Simulation summary

When cubic silver in Fm-3m, No. 225 is calculated with MACE-MPA-0 (machine-learned potential), the bulk modulus is 82 GPa. In experiments on it, the bulk modulus is 105 GPa.
We ran PBE on monoclinic scandium aluminate in Cm, No. 8 ((100) biaxial strain, ε∥ = +2%, ε⊥ = 0) and found that its half-trace of the in-plane stress tensor (compression negative) is 6.032 GPa.
When wurtzite silicon carbide is calculated with LDA, the E_form is -0.3 eV/atom. Experimentally, SiC (phase not stated) has a formation enthalpy of -65.29 kJ/mol (298.15 K).
We ran TPSS on tetragonal Al4CuNiW2 in P4/mmm, No. 123 (ε_biax = +1.6% in the (001) plane) and found that its density of states N(E) averaged over approximately EF ± 0.2 eV is 0.672 states/eV per atom.
We ran PBE on monoclinic GeSi2O6 in C2, No. 5 (ε_biax = +1.5% in the (100) plane) and found that its calculated E_gap is 4.4 eV.
We ran PBE on cubic perovskite NbSrO3 in Pm-3m, No. 221 (ε_biax = +1.2% in the (001) plane) and found that its half-trace of the in-plane stress tensor (compression negative) is 4.012 GPa.
When tetragonal TiZrS4 in P-4m2, No. 115 is calculated with PET-OMat-S (machine-learned potential), the V/N is 20 Å^3/atom.
We ran PBE on orthorhombic Co2PtSi6 in Immm, No. 71 (remark: doubtful: it includes the strain energy of another functional's geometry) and found that its E_form is -0.4 eV/atom.